{"compound": "CaMnO3", "space_group": "Pnma", "method": "r2SCAN+U", "mean on site force constant (Ca) [N/m]": 136, "mean on site force constant (Mn) [N/m]": 393, "mean on site force constant (O) [N/m]": 200}
{"compound": "GeRuS", "space_group": "Pmn21", "method": "r2SCAN meta-GGA", "mean on site force constant (Ge) [N/m]": 172, "mean on site force constant (Ru) [N/m]": 299, "mean on site force constant (S) [N/m]": 227}
{"compound": "olivine MgFeSiO₄", "method": "r2SCAN+U", "mean on site force constant (Mg) [N/m]": 151, "mean on site force constant (Fe) [N/m]": 169, "mean on site force constant (Si) [N/m]": 727, "mean on site force constant (O) [N/m]": 283}
{"compound": "layered perovskite KLaTiO₄", "method": "r2SCAN meta-GGA", "mean on site force constant (K) [N/m]": 54, "mean on site force constant (La) [N/m]": 197, "mean on site force constant (Ti) [N/m]": 439, "mean on site force constant (O) [N/m]": 172}
{"compound": "Na₂CeS₃", "space_group": "C2/m", "method": "r2SCAN meta-GGA", "mean on site force constant (Na) [N/m]": 31, "mean on site force constant (Ce) [N/m]": 182, "mean on site force constant (S) [N/m]": 83}
{"compound": "Ba2Nb5O9", "space_group": "P4/mmm", "method": "r2SCAN meta-GGA", "mean on site force constant (Ba) [N/m]": 92, "mean on site force constant (Nb) [N/m]": 325, "mean on site force constant (O) [N/m]": 177}
{"compound": "Ca₂TeF₂", "space_group": "I4/mmm", "method": "r2SCAN meta-GGA", "mean on site force constant (Ca) [N/m]": 94, "mean on site force constant (Te) [N/m]": 63, "mean on site force constant (F) [N/m]": 83}
{"compound": "Pd2Zn", "space_group": "Pnma", "method": "r2SCAN meta-GGA", "mean on site force constant (Pd) [N/m]": 131, "mean on site force constant (Zn) [N/m]": 110}
{"compound": "filled β-Mn-type Mo₃Pd₂N", "method": "r2SCAN meta-GGA", "mean on site force constant (Mo) [N/m]": 203, "mean on site force constant (Pd) [N/m]": 219, "mean on site force constant (N) [N/m]": 208}
{"compound": "CH₂N₄", "space_group": "P1", "method": "r2SCAN+rVV10", "mean on site force constant (C) [N/m]": 896, "mean on site force constant (H) [N/m]": 218, "mean on site force constant (N) [N/m]": 660}
{"compound": "CoTeO4", "space_group": "P2/m", "method": "r2SCAN+U+rVV10", "mean on site force constant (Co) [N/m]": 191, "mean on site force constant (Te) [N/m]": 662, "mean on site force constant (O) [N/m]": 228}
{"compound": "K₃GaS₃", "space_group": "P2₁/c", "method": "r2SCAN+rVV10", "mean on site force constant (K) [N/m]": 33, "mean on site force constant (Ga) [N/m]": 188, "mean on site force constant (S) [N/m]": 100}
{"compound": "CaAl₂Sb₂O₇", "space_group": "R32", "method": "r2SCAN meta-GGA", "mean on site force constant (Ca) [N/m]": 91, "mean on site force constant (Al) [N/m]": 457, "mean on site force constant (Sb) [N/m]": 373, "mean on site force constant (O) [N/m]": 246}
{"compound": "FeAlO(PO₄)", "space_group": "P2₁/c", "method": "r2SCAN+U", "mean on site force constant (Fe) [N/m]": 166, "mean on site force constant (Al) [N/m]": 465, "mean on site force constant (P) [N/m]": 1036, "mean on site force constant (O) [N/m]": 357}
{"compound": "CsReF₈", "space_group": "P4/nmm", "method": "r2SCAN meta-GGA", "mean on site force constant (Cs) [N/m]": 30, "mean on site force constant (Re) [N/m]": 987, "mean on site force constant (F) [N/m]": 188}
{"compound": "CaLaAgTe₃", "space_group": "P2₁/m", "method": "r2SCAN+rVV10", "mean on site force constant (Ag) [N/m]": 53, "mean on site force constant (Ca) [N/m]": 68, "mean on site force constant (La) [N/m]": 88, "mean on site force constant (Te) [N/m]": 79}